Computed values

Measurements on NbNiP2 (Pnma) find a density of 6.25 g/cm³ (orthorhombic, directly measured density). According to DFT (r2SCAN), NbNiP<sub>2</sub> in Pnma has a density of 6.30 g/cm³, an energy above competing phases of 278 meV/atom, a cohesive energy of 5.00 eV/atom and a states at Fermi level of 0.47 per eV per atom.

At the linear response in PBEsol level, TiS in P63/mmc shows an electron-phonon coupling λ of 0.43.

At the r²SCAN+rVV10 level, CsRbCl<sub>2</sub>F<sub>2</sub> in I4mm shows a change of the mean refractive index with pressure of 20.66 10⁻³ per GPa, a largest stress-optic coefficient of 38.8 per TPa and a largest acousto-optic figure of merit for longitudinal sound of 30.73 10⁻¹⁵ s³/kg.

At the r²SCAN+rVV10 level, caesium sulphide in Fm-3m shows a change of the mean refractive index with pressure of 29.53 10⁻³ per GPa, a largest stress-optic coefficient of 16.2 per TPa, a largest acousto-optic figure of merit for longitudinal sound of 23.48 10⁻¹⁵ s³/kg and a largest Brillouin figure n⁷p²/ρv of 252 10⁻⁹ m² s/kg.

According to DFT (r2SCAN), Y<sub>2</sub>SbO<sub>2</sub> in I4/mmm has a least plasma energy over polarisations of 0.31 eV, a share of sunlight that a flat surface absorbs of 46 %, a transmittance of daylight through a film 200 nm thick of 57 % and a ratio of the second-greatest to the greatest of the three principal plasma energies of 1.

At the derived from VASP (r²SCAN) and from harmonic phonons (PBEsol) level, NaSmNiO<sub>4</sub> in I4mm shows a harmonic heat capacity per volume at 298 K by PBEsol of 2.96 MJ/(m³·K).

At the hybrid DFT (HSE06) level, K<sub>2</sub>TiSe<sub>2</sub>S in C2/c shows a calculated band gap of 1.87 eV.

According to hybrid DFT (HSE06), CsRbCu2Se2 in Amm2 has a calculated band gap of 2.54 eV.

According to hybrid DFT (HSE06), barium nonahydridorhenate in P6<sub>3</sub>/mmc has a calculated least direct gap of 5.03 eV and a calculated band gap with spin-orbit coupling of 4.75 eV.

At the hybrid DFT (HSE06) level, trisodium hexafluoroaluminate in P-31c shows a calculated band gap of 9.18 eV.

According to G₀W₀@r²SCAN, lead bismuth oxybromide in I4mm has a calculated excess of the least direct gap over the band gap by G0W0, before the exciton of 0.16 eV.

At the DFT (r2SCAN) level, LiTbMo<sub>2</sub>O<sub>8</sub> in C2 shows an energy of formation of -2.62 eV per atom.